First-principles data

compound & space group & case & method & remark & result \\
\hline
Mo3Al & Pm-3n & jump of one host Mo atom into a neighboring Mo vacancy, 2.47 Å jump with fractional vector 0.5, 0, 0 & PBEsol & not checked against measurements & forward hop barrier 1.53 eV \\
orthorhombic Cu3Al & Pmmn, no. 59 & exchange of a host Cu atom with a neighboring Cu vacancy, 2.57 Å hop from Cu 2b to Cu 4e, jump vector (-0.5, -0.25, 0.17) in fractional coordinates, a < b & PBEsol & not checked against measurements & forward hop barrier 0.86 eV; backward hop barrier 0.90 eV \\
cubic aluminum & Fm-3m, no. 225 & exchange of a solute Mn atom with a neighboring Al vacancy, jump vector (0, 0.5, 0.5) in fractional coordinates, jump length 2.83 Å & PBEsol & not checked against measurements & forward hop barrier 1.13 eV \\
cubic iridium & Fm-3m, no. 225 & exchange of a solute Ru atom with a neighboring Ir vacancy, jump vector (0, 0.5, 0.5) in fractional coordinates, jump length 2.72 Å & r2SCAN & not checked against measurements; not relaxed in its magnetic state & forward hop barrier 2.67 eV \\
cubic copper & Fm-3m, no. 225 & exchange of a solute Mn atom with a neighboring Cu vacancy, jump vector (0, 0.5, 0.5) in fractional coordinates, jump length 2.53 Å & PBEsol & not checked against measurements & forward hop barrier 0.64 eV \\
tetragonal Al4Ca & I4/mmm, no. 139 & exchange of a host Al atom with a neighboring Al vacancy, migration path within the Al 4e sublattice, length 2.55 Å, fractional vector [0, 0, 0.23] & RPBE & not checked against measurements & forward hop barrier 0.20 eV \\
cubic niobium & Im-3m, no. 229 & exchange of a solute In atom with a neighboring Nb vacancy, jump vector (0.5, 0.5, 0.5) in fractional coordinates, jump length 2.86 Å & RPBE & not checked against measurements & forward hop barrier 0.68 eV \\
tetragonal Al3Hf & I4/mmm, no. 139 & exchange of a host Al atom with a neighboring Al vacancy, initial site Al 2b, final site Al 4d, hop distance 2.96 Å, jump vector [0, -0.5, 0.25] in crystal coordinates, Strukturbericht D0_22 & RPBE & not checked against measurements & forward hop barrier 0.63 eV; backward hop barrier 1.10 eV \\
trigonal Pd2Al3 & P-3m1, no. 164 & exchange of a host Pd atom with a neighboring Pd vacancy, jump vector (0.33, 0.67, 0.69) in fractional coordinates, jump length 4.3 Å & PBEsol & not checked against measurements; the jump passes through an intermediate minimum & forward hop barrier 2.05 eV \\
Au & Fm-3m & jump of one solute Pd atom into a neighboring Au vacancy, 2.92 Å jump with fractional vector 0, 0.5, 0.5 & r2SCAN & not checked against measurements & forward hop barrier 0.84 eV \\
cubic rhodium & Fm-3m, no. 225 & exchange of a solute Ni atom with a neighboring Rh vacancy, jump vector (0, 0.5, 0.5) in fractional coordinates, jump length 2.69 Å & RPBE & not checked against measurements; not relaxed in its magnetic state & forward hop barrier 1.09 eV \\
orthorhombic zirconium disilicide & Cmcm, no. 63 & exchange of a host Si atom with a neighboring Si vacancy, Si(4c) → Si(4c), d = 3.48 Å, jump vector (-0.5, 0.2, 0) in units of a, b, c, shortest Si-Si distance 2.39 Å at the initial site and 2.60 Å at the final site, Si being the nearest neighbor at both & r2SCAN & not checked against measurements & forward hop barrier 1.14 eV; backward hop barrier 1.59 eV \\
rhombohedral Al5Mo & R-3c, no. 167 & exchange of a host Al atom with a neighboring Al vacancy, 2.71 Å hop from the 12c to the 18e Wyckoff position of Al, displacement (0.34, 0, 0.08) in fractional coordinates & RPBE & not checked against measurements & forward hop barrier 0.60 eV; backward hop barrier 0.42 eV \\
orthorhombic hafnium monosilicide & Pnma, no. 62 & exchange of a host Hf atom with a neighboring Hf vacancy, jump vector (0.15, 0.5, 0.5) in fractional coordinates, jump length 3.38 Å & PBEsol & not checked against measurements & forward hop barrier 4.09 eV \\
cubic zirconium trialuminide & Pm-3m, no. 221 & exchange of a host Zr atom with a neighboring Zr vacancy, jump vector (1, 0, 0) in fractional coordinates, jump length 4.09 Å & RPBE & not checked against measurements; may depend on the cell's size; another atom leaves its site on the way & forward hop barrier 4.94 eV \\
cubic molybdenum & Im-3m, no. 229 & exchange of a solute Zr atom with a neighboring Mo vacancy, jump vector (0.5, 0.5, 0.5) in fractional coordinates, jump length 2.73 Å & RPBE & not checked against measurements & forward hop barrier 0.76 eV \\